* amorphous InGaZnO4 of low density (5.24 g/cm³), In atom (bonded to 5 O; to 4 O without the defect; 2.75 Å from the defect) at interstitial H (charge -1; as a hydroxyl; nearest metals Zn at 2.7 Å, In at 2.8 Å, Ga at 2.8 Å, In at 3.0 Å and Zn at 3.1 Å): HSE06 on r²SCAN geometries (remark: such values missed their lab check, which had only other elements; a learned potential made the glass; metals trap two of the electrons, and in HSE06 such forms are almost never as stable as charge +1; includes a lasting rearrangement of the glass) ¹¹⁵In NMR quadrupolar coupling parameter C_Q -149 MHz
* hcp Ru(11-20) surface with a single Cl adatom per surface supercell, cell cross-section parallel to the surface: 80 Å²: r²SCAN d_Ru-Cl (mean, added atom–substrate bonds) 2.38 Å